DFT results

Formula & Symmetry & System & Theory & Remark & Result \\
\hline
GeSiO4 & C2 & at 3 GPa & LDA & doubtful & hole mass (harmonic mean over directions) 2.498 m_e \\
Nb2Li16N8O & #148 & biaxially strained by +0.75% in the (11-20) plane & PET-OMat-S (machine-learned potential) & - & volume 10 Å³ per atom \\
FeTiO4 & #21 & uniaxial strain ∥ [110]: -0.75% & PBEsol & - & volume 11 Å³ per atom \\
Al5Cu4Ni3 & #35 & - & PBEsol & - & volume 13 Å³ per atom \\
SnInNi & #216 & - & PBEsol & - & computed band gap 0.0 eV \\
Co4WNb & #187 & [0001]–[1-100] shear strain: +1.2% & PBEsol & - & density of states within about 0.4 eV of the Fermi level 1.486 states/eV per atom; energy relative to the unstrained cell 0.512 meV/atom; shear stress 1.138 GPa \\
VTaS5 & #107 & at 4 GPa & PBEsol & - & volume 29 Å³ per atom \\
In2SbBr & P-6m2 & at 2 GPa & PBE+D3(BJ) & - & volume 26 Å³ per atom \\